CuCo₂La₆Ba₃ (P-31m, no. 162)
functional: r²SCAN
remark: doubtful: the cell and its end members may not have kept one structure
energy of mixing from BaLa2Co and BaLa2Cu in the P-3m1 structure: -32.22 meV/atom